Computed values

1. unsupported 4-cation-layer (101) slab cleaved from ferroelectric o-ZrO₂ (Pca21), c as the polar axis, 1×2 slab, 1 O²⁻ removed from the negative side and placed on the positive side in each 74 Å² cell: LDA on r2SCAN+rVV10 geometries (remark: not checked against measurements; it may have no barrier to the lower form; only metastable) specific surface energy (mean of both faces) 1.8 J m-2, E − E(bulk monoclinic P21/c) 1107.9 meV per cation, surface charge-pair formation energy E_f with respect to the clean film (per pair, negative when favoured) 0.136 eV, vacuum level offset ΔE_vac (positive polar face minus negative polar face) -0.02 eV
2. substrate-free Hf₀.₅Zr₀.₅O₂ film 6 cation layers thick, cut parallel to the (010) plane of the monoclinic P21/c crystal, alternating Hf/Zr layers, 1 × (3 O → 2 N) substitution per face per 27 Å² cell: r2SCAN on r2SCAN+rVV10 geometries (remark: not checked against measurements) specific surface energy (mean of both faces, relative to the crystal and free NH3 and H2O at 0 K) 5.1 J m-2, total energy referenced to the monoclinic (P21/c) bulk crystal and isolated NH₃ and H₂O at T = 0 K 1411.1 meV per cation, ΔE_rxn for the bare film reacting with NH₃ to release H₂O, per 3 O exchanged for 2 N (negative = exothermic) 6.038 eV, magnitude of the vacuum potential step across the slab 2.10 eV
3. free-standing (001) slab of tetragonal (P42/nmc) HfO₂ with 6 cation layers, indexed using lattice parameters 3.6, 3.6 and 5.2 Å, applied biaxial strain of +3%, nothing adsorbed, symmetry-restricted geometry: r2SCAN+rVV10 (remark: not checked against measurements; keeps its phase only while its symmetry is held) specific surface energy (mean of both faces, relative to the equally strained crystal) 1.8 J m-2, relative energy (unstrained monoclinic P21/c bulk taken as zero) 732.8 meV per cation, ΔE above the lowest-energy configuration found for the same film 141 meV per cation, magnitude of the vacuum potential step across the slab 0.00 eV